| crystal | space group | case | theory | result |
|---|---|---|---|---|
| InBiS | C2/m | isolated sheet, thickness of 5 layers | rVV10 | cleaving energy 0.44 J/m^2 |
| Pt$_{3}$PdNi$_{4}$ | P4mm | - | PET-OMat-S (machine-learned potential) | c$_{44}$ 107.4 GPa; polycrystalline Poisson's ratio ν (Hill average) 0.330 |